Calculated properties

1. Pr3Si6N11 [P4bm]: r²SCAN+rVV10 heat of formation -1.55 eV per atom